Simulation summary

Compound, Case, Functional, d(B–Zn) for the 2nd closest Zn neighboring B or its starting site [Å], Spring constant for stretching between boron and the 2nd closest zinc atom adjacent to it or to its initial position [eV/Å²], Boron–zinc separation for the 3rd to 4th closest Zn atoms in the combined coordination environment of B and its starting site [Å], Stretching constant k(B–Zn) for the 3rd–4th nearest Zn among atoms neighboring B or its starting site [eV/Å²], Interatomic distance between B and the 5th nearest of the zinc atoms neighboring it or its starting position [Å], B–Zn stretching force constant for the 5th nearest Zn among the neighbors of B and of its initial site [eV/Å²]
B4 ZnO, "boron on the oxygen site (BO), charge state +3, B relaxed off-center, resembling an interstitial–vacancy pair", DFT-r2SCAN, 2.71, 2.0, 2.81, 1.7, 4.55, 0.5